DFT results

| Crystal | System | Method | Remark | Stored defect energy after relaxation [eV] |
|---|---|---|---|---|
| Si3N4 | N recoil, β-Si3N4 structure, on a threefold axis, bonded to 3 Si, 182-atom cell at 0 K, kicked about 3° off [11-20], 22° from pointing at a bonded neighbour, on a line that passes 0.2 Å from the N atom 4.8 Å ahead, one trajectory after a recoil of 32.6 eV | HSE06 on r2SCAN geometries | not checked against measurements | 9.73 |